In the lab, CuGa0.5Al0.5Se2 (alloy) shows a band gap of 2.21 eV (single crystal, 10 K, from A exciton series, wavelength-modulated reflectivity). DD-r2SCANH with spin-orbit coupling gives ordered CuGa0.5Al0.5Se2 (I-4, #82) a computed electronic band gap of 1.79 eV.

r2SCAN+rVV10 predicts that Lu2Ti2O7 (100) (Fd-3m) deposited on RuGe (100) (P213) has an ideal work of separation (W_sep) of 1.06 J/m2, a shortest nearest-neighbour distance across the interface of 1.88 Å and an interface dipole of 0.823 eV.

r2SCAN+rVV10 with HSE06 band edges gives P6/mmm CoSn(10-10) on F-43m AlP(110) (remark: this method failed a lab check: a barrier's change between two metals on one substrate) an electron barrier height of 0.828 eV and a hole barrier height of 1.44 eV.

a dielectric-dependent hybrid+SOC predicts that SrSnO3/SrTiO3 on AgTaO3(001) (remark: this method failed a lab check: barrier for electrons) has a conduction-band offset (second layer minus the first layer) of -0.206 eV.

r2SCAN+rVV10 with HSE06 band edges gives a NiSi (001) (Pnma) contact on MgAs4 (100) (P41212) (remark: this method failed a lab check: a barrier's change between two metals on one substrate) an electron barrier height of 0.892 eV and a hole barrier height of 0.510 eV.

r2SCAN+rVV10 with HSE06 band edges predicts that a Pd (111) (Fm-3m) contact on ZnF2 (101) (P42/mnm) (remark: this method failed a lab check: a barrier's change between two metals on one substrate) has an electron barrier height of 2.22 eV and a hole barrier height of 3.93 eV.

r2SCAN+rVV10 gives Ga2AsP (112) (P-4m2) [zincblende (110)] deposited on Cs2S3 (010) (Cmc21), lattice match 2 an ideal work of separation (W_sep) of 0.228 J/m2, a shortest nearest-neighbour distance across the interface of 3.62 Å and an interface dipole of 1.46 eV.

r2SCAN+rVV10 predicts that BaB2O4 (11-20) (R3c) deposited on Sb2Te3 (0001) (R-3m) has an ideal work of separation (W_sep) of 0.337 J/m2, a shortest nearest-neighbour distance across the interface of 2.60 Å and an interface dipole of -0.733 eV.

r2SCAN+rVV10 gives ScNi2 (110) (Fd-3m) deposited on YNi2 (110) (Fd-3m), lattice match 3 an ideal work of separation (W_sep) of 4.37 J/m2, a shortest nearest-neighbour distance across the interface of 2.45 Å and a work function difference (film minus the substrate) of 0.961 eV.

When ZnO (zincite, P63mc) is measured, the formation enthalpy is -348.3 kJ/mol, or -1.805 eV/atom (298 K). r2SCAN+rVV10 gives the zinc oxide ZnO (F-43m, #216) a formation energy from the elements of -1.66 eV atom⁻¹.

DFT-r2SCAN gives Zr3Ir deposited on a-HfO2 (remark: a learned potential made the glass; this method failed a lab check: effective work function on HfO₂) an effective work function (EWF) of 3.52 eV.

HSE06 with r2SCAN's spin-orbit shift gives the 2D heterostructure WSTe/PtS2 (remark: unreliable, as it has next to no gap) a computed bandgap of the bottom layer of 2.62 eV and a computed bandgap of the top layer of 1.65 eV.

r2SCAN+rVV10 gives Zr5Te4 (110) (I4/m) deposited on TiC (100) (Fm-3m) an ideal work of separation (W_sep) of 1.31 J/m2, a shortest nearest-neighbour distance across the interface of 2.23 Å and a work function difference (film minus the substrate) of -1.08 eV.

r2SCAN+rVV10 with HSE06 band edges predicts that the PbTe (110) (Fm-3m)/Si3Ge (112) (P-4m2) [diamond structure (110)] interface has a valence-band offset (film minus the substrate) of -0.165 eV and a conduction-band offset (film minus the substrate) of -0.605 eV.

DFT-r2SCAN predicts that Fe3Ni12Zn (P4/mmm) has a shear elastic modulus of 102 GPa and an E-modulus of 263 GPa.

a dielectric-dependent hybrid+SOC predicts that the interface of K0.5Na0.5NbO3 with La0.5Y0.5ScO3 on a (001) LaScO3 substrate (remark: this method failed a lab check: barrier for electrons) has a conduction-band offset (second layer minus the first layer) of 3.05 eV.

r2SCAN+rVV10 gives NbC (100) (Fm-3m) deposited on W (110) (Im-3m), lattice match 3 an ideal work of separation (W_sep) of 3.81 J/m2, a shortest nearest-neighbour distance across the interface of 2.18 Å and a work function difference (film minus the substrate) of -1.36 eV.

r2SCAN+rVV10 with HSE06 band edges predicts that the InSe (0001) (R3m)/Ba3In2O6 (001) (I4/mmm) interface has a valence-band offset (film minus the substrate) of -0.321 eV and a conduction-band offset (film minus the substrate) of -1.31 eV.

r2SCAN+rVV10 with HSE06 band edges gives the CaH2 (100) (Pnma)/CuInSe2 (110) (I-42d) interface a valence-band offset (film minus the substrate) of -1.20 eV and a conduction-band offset (film minus the substrate) of 2.18 eV.

DFT-r2SCAN predicts that CaZn2As2 (P-3m1) has a computed electronic band gap of 0.87 eV.

r2SCAN+rVV10 with HSE06 band edges predicts that the SrHBr (001) (P4/nmm)/MgO (100) (Fm-3m) interface has a valence-band offset (film minus the substrate) of -0.874 eV and a conduction-band offset (film minus the substrate) of -2.79 eV.

r2SCAN+rVV10 predicts that RhSi (100) (P213) deposited on Cu (100) (Fm-3m), lattice match 3 has an ideal work of separation (W_sep) of 2.85 J/m2, a shortest nearest-neighbour distance across the interface of 2.24 Å and a work function difference (film minus the substrate) of 0.0177 eV.

r2SCAN+rVV10 with HSE06 band edges gives the CdS (111)A (F-43m)/SnSb2Te4 (0001) (R-3m) interface a valence-band offset (film minus the substrate) of -0.749 eV and a conduction-band offset (film minus the substrate) of 1.14 eV.

r2SCAN+rVV10 gives Fm-3m Pt(111) on Pnma LaGaO3(110) a shortest nearest-neighbour distance across the interface of 2.05 Å and an interface dipole of 1.56 eV.

r2SCAN+rVV10 with HSE06 band edges predicts that the RbF (100) (Fm-3m)/GaSb (100) (F-43m) interface has a valence-band offset (film minus the substrate) of -5.94 eV and a conduction-band offset (film minus the substrate) of 1.19 eV.

DFT-r2SCAN predicts that Ta3Ca deposited on a-HfO2 (remark: a learned potential made the glass) has a vacuum work function of the separated metal slab of 2.78 eV and an unrelaxed work of adhesion of 2.71 J/m2.

r2SCAN+rVV10 gives Pnma NiGe(101) on P41212 TeO2(110) a shortest nearest-neighbour distance across the interface of 1.83 Å and an interface dipole of 0.220 eV.

r2SCAN+rVV10 predicts that MgF2 (110) (P42/mnm) deposited on ZnS (110) (F-43m) has an ideal work of separation (W_sep) of 0.305 J/m2, a shortest nearest-neighbour distance across the interface of 2.13 Å and an interface dipole of -0.277 eV.

r2SCAN+rVV10 predicts that SrBi2Ta2O9 (100) (Cmc21) deposited on Cu3TaSe4 (100) (P-43m) has a shortest nearest-neighbour distance across the interface of 1.85 Å.

r2SCAN+rVV10 with HSE06 band edges predicts that the CaMoO4 (101) (I41/a)/SrN6 (113) (Fddd) interface has a valence-band offset (film minus the substrate) of -1.05 eV and a conduction-band offset (film minus the substrate) of -1.15 eV.

HSE06+SOC gives the interface of InP with In0.5Al0.5As0.625P0.375 on a (110) In0.5Al0.5As0.625P0.375 substrate a conduction-band offset (second layer minus the first layer) of 0.356 eV, a valence-band offset (first layer minus the second layer) of 0.0408 eV, a computed bandgap of the first layer of 1.43 eV and a computed bandgap of the second layer of 1.82 eV.

DFT-r2SCAN gives Ta3Ti deposited on a-HfO2 (remark: a learned potential made the glass; this method failed a lab check: effective work function on HfO₂) an effective work function (EWF) of 3.70 eV.